Computed values

## monoclinic Cd₂SSe in Cm
PBE0 results
theoretical energy gap: 2.37 eV

## rhombohedral La₂MnFeO₆ in R-3
PET-OMat-S (machine-learned potential) results
lowest ω_opt(Γ) (< 0 if imaginary): -371.7 cm^-1

## monoclinic WMoSi₄ in P2
r²SCAN results
remark: doubtful: so small a gap may close between the k-points
theoretical energy gap: 0.04 eV

## KNiF3 in P4/mmm
HSE06 results
magnetic moment: 0.00 μB/atom

## wurtzite GaP, +2.4% uniaxial strain along [11-20]
PBE results
lowest ω_opt(Γ) (< 0 if imaginary): 76.32 cm^-1

## trigonal Sn₂NbSe₃Te₃ in P3m1
PBE+D3(BJ) results
volume per atom: 25.9 Å³/atom

## cubic Ni₇Pd in Fm-3m
MACE-MPA-0 (machine-learned potential) results
formation energy per atom: 0.04 eV/atom

## CuPt in P4/mmm, at 4.5 GPa
vdW-DF2 results
remark: doubtful
density of states within about 0.2 eV of the Fermi energy: 0.817 states/eV per atom

## tetragonal HfNbN₂ in P4/mmm
r²SCAN results
density of states within about 0.2 eV of the Fermi energy: 0.416 states/eV per atom
average vF: 8.709 10⁵ m/s

## InGa2AlSb4 in Pmm2, -1.5% biaxial strain in the (100) plane
PBEsol results
length of lattice vector a: 4.450 Å
lattice constant b: 4.342 Å
c lattice constant: 12.25 Å
crystallographic density Dx: 5.389 g/cm3
⟨dNN⟩: 2.657 Å
minimum first-shell coordination distance d_min of Sb: 2.637 Å

## MoSSe, sheet, +3% biaxial strain in its plane
Stillinger-Weber (force field) results
remark: without LO-TO splitting
top zone-centre optical mode: 478 cm^-1

## orthorhombic GeSi₃O₈ in Immm, +1.5% biaxial strain in the (001) plane
PBEsol results
remark: without LO-TO splitting
top zone-centre optical mode: 884 cm^-1

## PbRu2SnO6 in P4/mmm, at 2 GPa
LDA results
density of states within about 0.2 eV of the Fermi energy: 0.945 states/eV per atom

## tetragonal Mg₂ZnO₃ in I4/mmm, -1.6% uniaxial strain along [100]
SevenNet-0 (machine-learned potential) results
energy difference ΔE with respect to the unstrained lattice: 1.841 meV per atom
uniaxial stress (tension positive): -3.748 GPa

## tetragonal Ti₂HfCN₂ in I4/mmm
PET-MAD-S 1.6 (machine-learned potential) results
remark: without LO-TO splitting
top zone-centre optical mode: 617 cm^-1

## cubic Pt₂ReGa in Fm-3m
LDA results
density of states within about 0.2 eV of the Fermi energy: 1.149 states/eV per atom
average vF: 2.922 10⁵ m/s